Computed values

compound & space group & theory & heat of formation [eV per atom] \\
\hline
LiNdS2 & R-3m, rhombohedral & r²SCAN+rVV10 & -2.05 \\